According to HSE06, Na on Sr's site next to Na on Sr's site in tetragonal SrTiO3 (I4/mcm) (charge -1, spin 1/2, about C1 symmetry, nucleus: Sr with 12 O at 2.59 to 2.93 Å, 2.79 Å from the atom with the most spin) (remark: this charge is never the stable one; some of the distortion may be the host's own; the isotropic part lacks core polarization) has a ⁸⁷Sr Fermi contact constant a of 2.87 MHz and a ⁸⁷Sr anisotropic hyperfine coupling b (A∥ = a + 2b) of -0.14 MHz. According to r²SCAN on HSE06 geometries, Si on Hf's site next to Sr on Hf's site in HfZrO4 (Pc) (polar orthorhombic phase, Hf and Zr in alternate (001) planes, charge -1, spin 1/2, about C1 symmetry, nucleus: Sr with 8 O at 2.35 to 2.93 Å, part of the defect, 4.54 Å from the atom with the most spin) (remark: this charge is never the stable one; the isotropic part lacks core polarization) has a ⁸⁷Sr Fermi contact constant a of -6.67 MHz and a ⁸⁷Sr anisotropic hyperfine coupling b (A∥ = a + 2b) of -1.39 MHz.